First-principles data

* ordered Mg₀.₇₅Cd₀.₂₅Te (space group #215), Er replacing Mg, ordered phase of the alloy: DD-RSH-CAM (remark: this method missed its lab check) lower limit of the stable charge states -1 e
* Al₇BN₈ (space group #8), Ag replacing Al, ordered alloy, Wyckoff position 4b, coordinated by 4 N at an average distance of 1.90 Å: DD-RSH-CAM (remark: a charge may not be stable; the carriers may be the host's own) lower limit of the stable charge states -4 e
* tetragonal PbTiO₃ (space group #99), Rh replacing Ti: r²SCAN with HSE06 band edges (remark: a charge may not be stable; a lower state may be missing) lower limit of the stable charge states -3 e
* ZrSiO4 (space group I41/amd), Ni on Si's site: r²SCAN with HSE06 band edges (remark: the carriers may be the host's own; a charge may not be stable; this method missed its lab check) lower limit of the stable charge states -3 e